Computed values

BaAs2B2O7 (R32), on the lattice of BaSb2B2O7
functional: PBEsol
static dielectric constant: 13.9

CoNiSn2 (P-3m1)
functional: PET-OMat-S (machine-learned potential)
shear modulus (Hill average): 43.43 GPa
Young's modulus (Hill average): 115.3 GPa
elastic constant C11: 148.2 GPa
elastic constant C12: 101.3 GPa
elastic constant C13: 81.22 GPa
elastic constant C33: 181.2 GPa